Simulation summary

When diffusion of Mo along the coincidence interface between Rh(111) and Ti-terminated TiN(111) (16:13 coincidence cell, rotation angle 13.9°, TiN strained by -0.4% and -0.4%) is calculated with r2SCAN (remark: this method missed its lab check; an idealized interface), the substitutional molybdenum energy relative to the most stable molybdenum state there is 0.00 eV.